| Compound | Symmetry | Case | Functional | Remark | Result |
|---|---|---|---|---|---|
| amorphous 2:2:1 indium-gallium-zinc oxide | - | In atom (bonded to 6 O at 2.11 to 2.45 Å), quenched structure 4, no defects | HSE06 on r²SCAN geometries | such values missed their lab check, which had only other elements; a learned potential made the glass; the sign means little, as η is near 1 | ¹¹⁵In NMR quadrupolar coupling parameter C_Q -157 MHz |
| N(CH$_3$)$_2$ adlayer on Al-terminated RuAl(100) | - | supercell area of 1.07 nm² | RPBE//rev-vdW-DF2 | not checked against measurements | E$_f$/adsorbate (mean) at 6.5 per nm², gas references CH$_4$, NH$_3$ and H$_2$ 3.13 eV |
| low-density a-InGaZnO$_4$ (ρ = 4.75 g/cm³) | - | O atom (bonded to 2 In and 1 Zn; 3.71 Å from the defect) at interstitial H (charge +1; as a hydroxyl; nearest metals Ga at 2.5 Å, In at 2.8 Å, In at 2.9 Å, In at 3.0 Å and In at 3.0 Å) | LAK on r²SCAN geometries | such values missed their lab check; a learned potential made the glass; includes a lasting rearrangement of the glass; the sign means little, as η is near 1 | ¹⁷O NMR quadrupolar coupling parameter C_Q -3.71 MHz |
| NH$_3$ on mono-Br-terminated Si(100)-(2×1), both dimer atoms carrying one Br each | - | coverage 0.85 × 10¹⁴ cm⁻², molecular state | r²SCAN+rVV10 | - | net Bader charge of the adsorbate 0.00 e; change in vacuum level on adsorption -0.09 eV |
| one Re atom on unsupported monolayer h-BN with one missing N atom | - | - | rev-vdW-DF2 on r²SCAN+rVV10 geometries | not checked against measurements; leaving the opening costs more | penetration barrier from above, relative to the landing site 3.69 eV; through-sheet diffusion barrier from below, starting at the landing site 3.68 eV |
| P42/mnm SnO$_2$ containing 5.7×10²⁰ Cl atoms/cm³ in place of 1.04% of the O atoms | - | periodic dopants (q = 0, site sym. mm2), undoped r2SCAN cell, w/o SOC | TASK on r²SCAN geometries | not checked against measurements; another form is close in energy, and other methods may prefer it | Fermi velocity relative to that of the undoped band, corrected for supercell zone folding 0.99; fraction of spectral weight remaining in the unfolded band at the Fermi surface (FS) 98 %; fraction of the band's weight on chlorine at the Fermi surface 0.7 %; fraction of the band on the replaced host atom prior to doping, at the Fermi surface 0.5 % |
| C | Fd-3m | Y on C's site, charge -1, no free-carrier scattering | PBEsol (partly with r²SCAN force constants) + T-matrix and Boltzmann transport | the same calculation in r2SCAN missed its lab check on dopants that give free carriers; from a small supercell, whose images affect the defect strongly | lattice thermal conductivity at 300 K for a defect concentration of 1 × 10¹⁷ cm⁻³ 2290 W/mK; phonon thermal conductivity at 300 K and a defect density of 1 × 10¹⁸ cm⁻³ 2100 W/mK; phonon contribution to the thermal conductivity at 300 K with 1 × 10¹⁹ defects per cm³ 1350 W/mK; 300 K lattice thermal conductivity at a defect density of 1E20 cm-3 385 W/mK |
| β-Si3N4 | P63/m | Al on Si's site, charge 0, spin 1/2, about Cs symmetry, nucleus: N with 2 Si at 1.77 Å and 1 Al at 1.91 Å, with the most spin | HSE06 | - | ¹⁴N A-tensor eigenvalue of smallest magnitude -9.55 MHz; intermediate-magnitude principal value of the ¹⁴N hyperfine tensor -9.61 MHz; ¹⁴N HFC tensor principal value of greatest magnitude 92.5 MHz; core-polarization correction to the ¹⁴N Fermi-contact hyperfine coupling -33.9 MHz |
| α-cristobalite SiO$_2$(101) slab bearing 4.9 NH$_2$ per square nanometer of surface | - | band of the antisymmetric Si-N stretch of NH bonded to two Si (one mode per cell) at the reacting site after the step N-H* + SiMe3(NMe2) → N-SiMe3* + HNMe2, 1.6 nm² surface cell | PBEsol | one of several forms of this termination; the product may have lower forms | mean internuclear distance r of the bonds taking part in the stretch 1.724 Å |
| gaseous WO2(OiPr)2 | - | name: diisopropoxodioxotungsten | binary-encounter-Bethe (BEB) theory on Hartree-Fock orbitals with an ωB97M-V threshold | not checked against measurements; Hartree-Fock's electronic state may differ from DFT's | peak total electron-impact ionisation cross-section 24.1 Å²; electron kinetic energy at the ionisation cross-section peak (E$_{peak}$) 86 eV |
| reaction Ru(EtCp)(dmpd)(g) + 2 (CH3)3CNH2(g) → Ru(s) + 10 C2H4(g) + 2 HCN(g) | - | dmpd: 2,4-dimethylpentadienyl | CCSD(T) with measured sublimation enthalpies | - | enthalpy of reaction at 298 K 9.33 eV |
| gas-phase reaction Ti(OEt)4 → Ti(OH)(OEt)3 + C2H4 | - | - | transition-state theory on PBE0-D3(BJ) | not checked against measurements | lg(k∞/s⁻¹) at T = 200 °C -15.9; lg(k∞/s⁻¹) at T = 300 °C -10.8; lg(k∞/s⁻¹) at T = 400 °C -7.1 |
| free-standing (0001) film of 4 cation layers cut from layered hexagonal (P63/mmc) GaN | - | orientation given in the axes of a 3.3 × 3.3 × 4.7 Å cell, both faces clean | r²SCAN+rVV10 | not checked against measurements | ⟨d$_M$–N⟩ for μ_4-N at the higher-E$_{vac}$ surface 2.01 Å; ⟨q$_{Bader}$⟩ of N bound to 4 cations at the higher-E$_{vac}$ surface -1.61 e |
| AlHF + H⁺ + 2e⁻ channel in the electron ionization of gas-phase AlH$_2$F | - | - | PBE0-D3(BJ)//ωB97X-D3(BJ) | not checked against measurements | thermodynamic energy threshold E$_{thr}$ at 0 K 17.01 eV |
| alpha-Ge | - | substitutional Ir, at the measured lattice, charge +1, atom: Ir with 4 Ge at 2.38 Å, part of the defect | r2SCAN | - | net Bader charge on Ir in the ground state -0.69 e |
| wurtzite AlN alloyed with Sc at 29.2% of the cation sites | - | fully relaxed, single Al$_{34}$Sc$_{14}$N$_{48}$ SQS, single domain | LDA | - | elastic modulus C11 319 GPa; elastic modulus C12 156 GPa; elastic modulus C13 139 GPa; elastic modulus C33 214 GPa; elastic modulus C44 102 GPa |